DFT results

When an Al substitutional on Zr in Pb3ZrTi2O9 (No. 25) (under the most favorable growth conditions for the defect) is calculated with r²SCAN with HSE06 band edges (remark: further charges may be stable), the formation energy with Fermi level in mid gap is -0.07 eV.